r²SCAN run on rutile magnesium fluoride [P42/mnm], Y atom occupying a Mg lattice site finished: unpaired electrons (charge +1) = 0.0, unpaired electrons (charge 0) = 1
transition-state theory on RPBE//r2SCAN+rVV10 run on Ir(111) clean surface, reaction MoO2Cl* → MoO2* + Cl* (further dissociation; following MoO2Cl2 → MoO2Cl* + Cl*; the grafted Mo is bonded to three Ir of the surface), surface supercell of 1.02 nm² (remark: not checked against measurements) finished: log10 of the rate constant of crossing the barrier in s⁻¹ (100 °C) = 3.5, log10 of the rate constant of crossing the barrier in s⁻¹ (200 °C) = 5.5, log10 of the rate constant of crossing the barrier in s⁻¹ (300 °C) = 6.7, log10 of the rate constant of crossing the barrier in s⁻¹ (400 °C) = 7.6
r2SCAN+rVV10 run on Cl/InP(110) with 2.7 Cl atoms nm⁻² adsorbed on the originally clean surface, cell area 1.47 nm² (remark: a rebuilt layer, which a real surface needn't reach; from a provisional projection) finished: mean ICOHP of the intact back bonds to P before the modification (surface In bonded to 1 Cl of the added atoms) = -4.71 eV, mean ICOHP of the intact back bonds to P after the modification (surface In bonded to 1 Cl of the added atoms) = -4.49 eV
LAK on r2SCAN geometries run on amorphous InGaZnO4 with a low mass density of 5.53 g cm⁻³, O vacancy (charge +1; the missing O was bonded to 3 In and 1 Ga; nearest metals Ga at 1.8 Å, In at 2.3 Å, In at 2.5 Å, In at 2.7 Å and Ga at 3.3 Å) (remark: not checked against measurements; a learned potential made the glass; this form is never the stable one in HSE06) finished: standard deviation of the whole ESR pattern from In, Ga and H hyperfine splittings = 120.0 mT, standard deviation of the whole ESR pattern from In, Ga and H hyperfine splittings (without the nucleus that adds most) = 11.8 mT, participation ratio of the spin (as a share of a cell of about 170 atoms) = 0.028